| formula | space group | case | theory | remark | result | measured |
|---|---|---|---|---|---|---|
| trigonal In2CO | #156 | - | PBE | - | elastic constant C33 120.7 GPa; elastic constant C44 37.75 GPa | - |
| rhombohedral Cd2BeMg2Te5 | #160 | As substituting for Te (site 2 of 5), doped with 6.67% arsenic | HSE06+D3(BJ) | doubtful | net spin moment of the cell 0.000 μB; largest spin moment on one atom 0.000 μB | - |
| rhombohedral Re2PbO6 | #166 | In substituting for Re, on 1 of 6 sublattice sites | PBE | - | density of states within about 0.4 eV of the Fermi level 0.336 states/eV per atom | - |
| L12 TiCo3 | Pm-3m | - | PBEsol | - | density of states within about 0.2 eV of the Fermi level 1.364 states/eV per atom; mean Fermi velocity 2.267 10⁵ m/s; spin polarisation near the Fermi level -36.54 %; largest spin moment on one atom 0.899 μB | - |
| orthorhombic TiHfN | #31 | neutral Ti-on-Hf antisite, 24 atoms/cell | TPSS | - | density of states within about 0.4 eV of the Fermi level 0.503 states/eV per atom | - |
| monoclinic BiSnSbTe4 | #12 | - | rev-vdW-DF2 | - | volume 33.3 Å³ per atom | - |
| Ni6CuIn3Au2 | Pmm2 | - | PBEsol | doubtful: the cell and its end members may not have kept one structure | energy of mixing from Ni6CuIn5 and Ni6CuAu5 in the Pmm2 structure -4.344 meV/atom | - |
| hexagonal CoMnGe | #194 | - | LDA | - | net magnetic moment 1.02 μB per atom | saturation moment per atom = 0.92 μB (Ni2In type) |
| AlN | F-43m | (110) surface, 18.6 Å film | PBEsol | - | mean distance to the nearest neighbour 1.871 Å; distance between the film's outermost nuclei 17.00 Å; shortest distance between two atoms 1.787 Å | - |
| monoclinic VTiO4 | #7 | - | PBEsol | - | lattice constant a 5.410 Å; lattice constant b 4.555 Å; lattice constant c 5.393 Å; density 4.490 g/cm³; mean distance to the nearest neighbour 1.851 Å; β of the conventional cell 115.0 ° | - |
| monoclinic ZnMg4S5 | #12 | (100)-oriented surface, t_film = 21.2 Å | HSE06@PBE | - | calculated band gap 2.37 eV | - |
| NiClI | R3m | - | SCAN | - | net magnetic moment 0.67 μB per atom | - |